| crystal | symmetry | case | theory | remark | result |
|---|---|---|---|---|---|
| CuNiO2 | I4122 | +1% biaxial strain in the (100) plane | PET-MAD-S 1.6 (machine-learned potential) | - | volume 10.2 Å³/atom |
| Pb3SeOI2 | Cm | - | HSE06 | - | formation energy -0.73 eV/atom |
| InNbO4 | P2/c | -2% biaxial strain in the (001) plane | HSE06 | - | longest distance from O to its first shell of neighbours 2.119 Å; strain normal to the (001) plane 1.863 % |
| CrAl | I41/amd | - | PBEsol | - | density 4.725 g/cm³; mean distance to the nearest neighbour 2.489 Å; lattice constant a 3.511 Å; lattice constant c 18.01 Å; mean distance from the Al site to its 2 nearest neighbours 2.489 Å |
| LaScCu2Ni2 | P-3m1 | - | RPA@r2SCAN | - | formation energy -0.25 eV/atom |
| CdHgS2 | Pna21 | -0.75% biaxial strain in the (001) plane | DD-r2SCANH+SOC | - | theoretical band gap 1.51 eV |
| C20H17ClN2O4 | P1 | - | HSE06+D3(BJ) | doubtful | hole mass (harmonic mean over directions) 6.431 m_e |
| Sc6SiC | P2/m | - | OFR2 | doubtful: it includes the strain energy of another functional's geometry | formation energy -0.22 eV/atom |
| PbZnTe2 | C2/m | - | PBEsol | - | volume 29.8 Å³/atom |
| K2O (potassium oxide) | P42/mnm | - | LDA | - | theoretical smallest direct gap 0.636 eV |
| LaSnSbO6 | P-31m | - | LAK | doubtful: it includes the strain energy of another functional's geometry | energy relative to the P312 order 43.09 meV/atom |
| Cs2YScO4 | P-3m1 | - | PBEsol | without LO-TO splitting | highest zone-center phonon frequency 520 cm-1 |